Computed values

Tl3AsSe2S (Cm, #8), (010)-oriented surface, 14.4 Å film by GGA-PBEsol -> ionization potential (IP) 4.68 eV
InAlP2 (R3m, #160), (11-20)-oriented surface, 9.9 Å film by r²SCAN -> ionization potential (IP) 5.65 eV
SnSiO4 (C2221), (110) surface, 15.4 Å film by r²SCAN -> ionization potential (IP) 8.67 eV
In2AlNP2 (P3m1), (11-20) surface, 7.7 Å film by HSEsol -> ionization potential (IP) 5.84 eV
GaAlSb2 (R3m, #160), (11-20)-oriented surface, 8.8 Å film by r²SCAN -> ionization potential (IP) 4.93 eV
InS, Te atom occupying a S lattice site in a sheet, 1 in 18 by GGA-PBEsol (remark: doubtful) -> ionization potential (IP) 6.34 eV
WMoS2Se2 (Cm), sheet, 1 layer by optB88-vdW -> ionization potential (IP) 5.72 eV
Cs2PtC2 (P-3m1), (11-20) surface, 11.5 Å film by r²SCAN -> ionization potential (IP) 1.81 eV